Calculated properties

r²SCAN+U run on monoclinic Fe6O7F5 [Pm] finished: elastic constant C46 = 3.0 GPa
DFT (r2SCAN) run on monoclinic Y5Ru [C2/m] finished: elastic constant C11 = 86.1 GPa, elastic constant C12 = 29.4 GPa, elastic constant C13 = 24.8 GPa, elastic constant C22 = 113 GPa, elastic constant C23 = 30.3 GPa, elastic constant C33 = 74.6 GPa
DFT (r2SCAN) run on orthorhombic Mg2Rh3Sn [Cmmm] finished: elastic constant C44 = 95.9 GPa, elastic constant C55 = 89.5 GPa, elastic constant C66 = 70.3 GPa
DFT (r2SCAN) run on monoclinic SrLaO2(O2) [Cm] finished: elastic constant C44 = 21.1 GPa, elastic constant C55 = 35.9 GPa, elastic constant C66 = 22.6 GPa, elastic constant C15 = -0.4 GPa, elastic constant C25 = 8.8 GPa, elastic constant C35 = 16.1 GPa
DFT (r2SCAN) run on triclinic Gd3Lu5O12 [P1] finished: elastic constant C44 = 70.2 GPa, elastic constant C55 = 64.0 GPa, elastic constant C66 = 63.2 GPa, elastic constant C14 = -1.2 GPa, elastic constant C15 = -0.7 GPa, elastic constant C16 = -0.6 GPa
DFT (r2SCAN) run on cubic Hf6Pt7Al16 [Fm-3m] finished: elastic constant C11 = 257 GPa, elastic constant C12 = 113 GPa, elastic constant C44 = 106 GPa
r²SCAN+rVV10 run on La6Al2SiSe14 [P3] finished: elastic constant C15 = 2.0 GPa
r²SCAN+U run on monoclinic TaWO5 [C2/c] finished: elastic constant C44 = 65.9 GPa, elastic constant C55 = 174 GPa, elastic constant C66 = 68.5 GPa, elastic constant C15 = 198 GPa, elastic constant C25 = -68.5 GPa, elastic constant C35 = 4.2 GPa